DFT results

| crystal | symmetry | method | energy separation between the two highest valence bands [eV] |
|---|---|---|---|
| Ge1 In1 S4 Y1 | P2_1, monoclinic | r2SCAN+rVV10 | 0.07 |